Computed values

When an O atom (bonded to 2 In and 1 Zn; 3.95 Å from the defect) at an O vacancy holding one H (charge -1; as H on metal; the missing O was bonded to 1 In, 1 Ga and 1 Zn; nearest metals Zn at 1.6 Å, Ga at 2.0 Å, In at 2.5 Å, Ga at 3.2 Å and Zn at 3.7 Å) in low-density amorphous InGaZnO₄ (4.75 g/cm³) is calculated with LAK on r²SCAN geometries (remark: such values missed their lab check; a learned potential made the glass; metals trap two of the electrons, and in HSE06 such forms are almost never as stable as charge +1), the ¹⁷O QCC (C_Q) is 4.11 MHz. We ran rev-vdW-DF2 on the reaction Si3H8* → SiH3SiHSiH3* + H* on Ru/Si-terminated CsCl-type RuSi(110) precovered with 1.2 dmbd per nm² (1.7 nm² cell, dmbd: 2,3-dimethylbutadiene) (remark: this method missed its lab check on clean surfaces' barriers; the surface itself rearranges) and found that its ETS relative to the gas-phase reactant is -2.92 eV. We ran r²SCAN-D4//PBE0-D3(BJ) on the gas-phase reaction TaCl4(acac) → TaCl3(acac) + Cl (acac: acetylacetonato) and found that its bond dissociation energy at 298 K (as an enthalpy) is 357.2 kJ mol⁻¹. We ran HSE06 on r²SCAN geometries on an O atom (bonded to 2 In and 1 Zn at 1.93 to 2.13 Å) in amorphous In-Ga-Zn-O (In:Ga:Zn = 4:2:3) (defect-free, melt-quenched sample 4) (remark: such values missed their lab check; a learned potential made the glass) and found that its ¹⁷O QCC (C_Q) is 4.69 MHz. When Ge-H oxidation of the Ge model cluster GeH(GeH₃)₂-H by HO₂⁻(aq) (6 extra explicit waters, c(etchant) = 1 mol/L, oxidation in one step) is calculated with PBE0-D3(BJ)/SMD//B3LYP-D4 (remark: this method missed its lab check; the change with temperature is unreliable; ωB97M-V's barriers for Ge and SiGe are far above those from measured etch rates), the log10 of the Eyring rate constant per bond (s⁻¹) at 80 °C and 1 M etchant is -4.4. We ran DD-r²SCAN on an Os atom occupying a Si lattice site in beta-silicon nitride (spin-polarized, total moment 2 μB at charge state -4 and 1 μB at charge state -5, not the lowest-energy structure but a metastable one at charge state -5) (remark: one charge is never the lowest (negative U); the spin is unsure; an unsure charge correction; such values missed their lab check) and found that its lattice relaxation energy in charge state -4, starting from the relaxed structure of charge state -5 is 0.87 eV, its Huang-Rhys parameter for charge state -4, from the relaxed geometry of charge state -5 is 29, its ħΩ (charge -4, -4/-5 configuration coordinate) is 24 meV, its lattice relaxation energy in charge state -5, starting from the relaxed structure of charge state -4 is 1.16 eV, its Huang-Rhys parameter for charge state -5, from the relaxed geometry of charge state -4 is 32 and its ħΩ (charge -5, -4/-5 configuration coordinate) is 31 meV. We ran r²SCAN+rVV10 on the reaction Ru(EtCp)2 → C14H17Ru* + H* (by C-H scission; Ru(EtCp)2 = bis(ethylcyclopentadienyl)ruthenium) at a full inhibitor layer of ethanol (bound by EtOH → C2H5O* + ½ H2; 5.7 per nm²) on clean (0001) surface of ruthenium (slab cell with a surface area of 1.57 nm²) (remark: the inhibitors move aside, over an unknown barrier) and found that its Bader charge on the reacting Ru atom in the transition state is 0.11 e, its Bader charge on the reacting C atom in the transition state is -0.18 e and its Bader charge on the reacting H atom in the transition state is -0.05 e. When the etch step *IrCl3 + *Cl → IrCl4(g) (the Ir is an adatom, and takes Cl from the terrace) on Cl-covered Ir(111) (3.9 Cl atoms per nm² on the terrace) (A = 1.02 nm² per surface cell) is calculated with RPBE//r²SCAN+rVV10 (remark: not checked against measurements), the reaction energy to the adsorbed products, before desorption is 0.44 eV and the reaction energy to the adsorbed product in its lowest form found is 0.18 eV. When amorphous Ru₅₀Ta₅₀ with one Ta atom replaced by Hf (arithmetic mean over sites) is calculated with PBEsol on r²SCAN geometries (remark: not checked against measurements; a learned potential made the glass; only 2 sites gave a value; sites were chosen for an easy hop of the host's atom), the binding energy of the solute–V_Ta pair at neighbouring sites (positive = bound) is 0.23 eV and the ΔE‡ for the hop into a neighboring Ta vacancy is 0.52 eV. We ran r²SCAN ΔSCF on a Zn atom (neighbours O at 1.94, 1.94, 2.00 and 2.14 Å; nearest metal Zn at 2.90 Å; 3.81 Å from the defect) at interstitial H (charge +1; as a hydroxyl; nearest metals Zn at 2.3 Å, Zn at 2.4 Å, Zn at 2.4 Å, Zn at 2.6 Å and Zn at 2.6 Å) in amorphous In-Zn oxide (In:Zn = 1:3) (remark: not checked against measurements; a learned potential made the glass; without the cell's charged background, about 0.2 eV higher per unit of positive charge) and found that its zinc 2p core-level binding energy minus its mean value in the film without defects is 0.33 eV. When a Cl atom (in ClOS; bonded to S) of reacted SOCl2 (split into ClOS (on Si) and Cl (on Si)) on (2×1)-reconstructed Si(100) surface with each dimer atom capped by one H (adsorbate coverage of 0.85 per nm²) is calculated with r²SCAN ΔSCF on r²SCAN+rVV10 geometries (remark: not checked against measurements; other products may be lower), the Cl 2p3/2 initial-state shift vs. S-bound Cl in SOCl₂(g) is -0.45 eV. We ran r²SCAN ΔSCF on r²SCAN+rVV10 geometries on an F atom (bonded to C; one of 7 alike) of intact adsorbed octafluorocyclobutane on clean α-Al₂O₃(0001) (adsorbate coverage of 0.73 per nm²) (remark: not checked against measurements) and found that its F 1s initial-state shift vs. C-bound F in C₄F₈(g) is 0.64 eV.